1. phi-AgIn2 (I4/mcm), r2SCAN structure: PBEsol + Boltzmann transport with a constant mean free path (remark: the same calculation in r2SCAN missed its lab check; the mean Hall coefficient's sign depends on the scattering that is assumed) ordinary weak-field Hall coefficient at 295 K (negative if electron-like) (field along a) 0.606 ×10⁻¹⁰ m³/C, ordinary weak-field Hall coefficient at 295 K (negative if electron-like) (field along c) -0.604 ×10⁻¹⁰ m³/C, ordinary weak-field Hall coefficient at 295 K (negative if electron-like) (averaged over directions) 0.203 ×10⁻¹⁰ m³/C
2. B2 InY (Pm-3m, cubic), structure optimized with r2SCAN: r2SCAN + SOC + Boltzmann transport with a constant relaxation time (remark: the same calculation in r2SCAN missed its lab check on Hall coefficients for a constant mean free path) ordinary weak-field Hall coefficient at 295 K (negative if electron-like) -11.9 ×10⁻¹⁰ m³/C
3. LuB12 (Fm-3m), r2SCAN structure: LAK + Boltzmann transport with a constant mean free path (remark: the same calculation in r2SCAN missed its lab check) ordinary weak-field Hall coefficient at 295 K (negative if electron-like) -4.65 ×10⁻¹⁰ m³/C
4. CaCu5-type Cu5La (P6/mmm, hexagonal), structure optimized with r2SCAN: r2SCAN + SOC + Boltzmann transport with a constant mean free path (remark: the same calculation in r2SCAN missed its lab check; a component's sign depends on the scattering that is assumed; so anisotropic that a polycrystal's value can lie far from the mean) ordinary weak-field Hall coefficient at 295 K (negative if electron-like) (field along a) -0.725 ×10⁻¹⁰ m³/C, ordinary weak-field Hall coefficient at 295 K (negative if electron-like) (field along c) -7.86 ×10⁻¹⁰ m³/C, ordinary weak-field Hall coefficient at 295 K (negative if electron-like) (averaged over directions) -3.10 ×10⁻¹⁰ m³/C